Sr3LaRuZnO8 (Amm2), +0.8% biaxial strain in the (100) plane by MACE-MPA-0+D3(BJ) (machine-learned potential) → atomic volume 14.1 Å^3/atom
Co2Ni9As (No. 123) by PBEsol → net magnetic moment μ 0.65 μB/atom
Ge2Sn3C3 (No. 6) by rVV10 → DOS near EF (about ±0.2 eV) 0.061 states/eV per atom
MgVO3 (Cmcm), +1.6% biaxial strain in the (100) plane by PBEsol → net magnetic moment μ 0.20 μB/atom